With r2SCAN, we obtain for tin-119 Mössbauer spectra of SnIrV6 (Pm-3, cubic) a δ(Sn) relative to CaSnO3 or SnO2 of 1.49 mm/s and a Sn quadrupole splitting of 0.00 mm/s.
With r2SCAN, we obtain for tin-119 Mössbauer spectra of Sn2RuLa (Cmcm, orthorhombic) a δ(Sn) relative to CaSnO3 or SnO2 of 1.81 mm/s, a Sn quadrupole splitting of -1.33 mm/s, a Vzz(Sn) of 15.9 ×10²¹ V/m² and a Sn-site field-gradient asymmetry parameter of 0.25.
With r2SCAN, we obtain for tin-119 Mössbauer spectra of SnGa2Ta5 (Fmmm, orthorhombic) a δ(Sn) relative to CaSnO3 or SnO2 of 1.45 mm/s, a Sn quadrupole splitting of -0.84 mm/s, a Vzz(Sn) of 10.1 ×10²¹ V/m² and a Sn-site field-gradient asymmetry parameter of 0.20.
With r2SCAN, we obtain for the 119Sn Mössbauer spectrum of LaAg2SnGe (I4mm) a δ(Sn) relative to CaSnO3 or SnO2 of 1.78 mm/s, a Sn quadrupole splitting of -0.69 mm/s, a Vzz(Sn) of 8.30 ×10²¹ V/m² and a Sn-site field-gradient asymmetry parameter of 0.00.